* Rh (001) coating on NaTaO3 (001): r2SCAN+rVV10 film–substrate separation 1.90 Å
* Fm-3m Ag(100) on P213 RuSi(100): r2SCAN+rVV10 (remark: this method failed a lab check: work of separation) work of separation 2.31 J/m2
* Fd-3m Si(111) on R-3m Bi2Te2Se(0001): r2SCAN+rVV10 work of separation 0.768 J/m2, shortest distance across the interface 2.74 Å, interface dipole barrier 0.239 eV
* P42/mnm TiO2 (100) on P63/mmc MoTe2 (0001): r2SCAN+rVV10 work of separation 0.306 J/m2, shortest distance across the interface 3.29 Å, interface dipole barrier 0.398 eV
* GaPSb (87.5% Sb)/GaPSb (68.75% Sb) heterostructure, (001) orientation, at the in-plane lattice constant of InP: HSE06 with spin–orbit coupling valence band step from the second layer to the first layer 0.211 eV, theoretical band gap Eg of the first layer 0.773 eV
* P-4m2 AlInAs2(100) [zincblende (110)] on P43212 Cu2S(101): r2SCAN+rVV10 with HSE06 band edges valence band step from the substrate to the film 0.234 eV, conduction band step from the substrate to the film 0.316 eV
* P63/m Nb3Te4 (10-10)/I-42d CuBSe2 (101) interface: r2SCAN+rVV10 with HSE06 band edges (remark: this method failed a lab check: a barrier's change between two metals on one substrate) electron barrier height 1.55 eV, hole barrier height 0.799 eV
* β-Ga2O3/β-AlIn0.5Ga0.5O3 on β-Ga2O3(010): a dielectric-dependent hybrid with spin–orbit coupling (remark: this method failed a lab check: barrier for holes) valence band step from the second layer to the first layer 0.0365 eV
* Pnma TlF3 (010) covered by P-3m1 Ho2O2Se (01-11): r2SCAN+rVV10 with HSE06 band edges (remark: 4f levels left out) valence band step from the substrate to the film 3.90 eV, conduction band step from the substrate to the film 3.62 eV
* I-42m Ag2BaGeS4 (100) on F-43m BeTe (111)A, coincidence cell 2: r2SCAN+rVV10 work of separation 0.928 J/m2, shortest distance across the interface 1.97 Å, interface dipole barrier -0.759 eV
* Zn0.1875Mg0.8125S0.5625Se0.4375/Cd0.75Mg0.25Se on InP(001): HSE06 with spin–orbit coupling conduction band step from the first layer to the second layer -0.963 eV, valence band step from the second layer to the first layer -0.706 eV, theoretical band gap Eg of the first layer 3.48 eV, theoretical band gap Eg of the second layer 1.81 eV
* Cmce Ba2PdF6 (100) covered by F-43m CdS (100), coincidence cell 2: r2SCAN+rVV10 with HSE06 band edges valence band step from the substrate to the film 1.44 eV, conduction band step from the substrate to the film -0.475 eV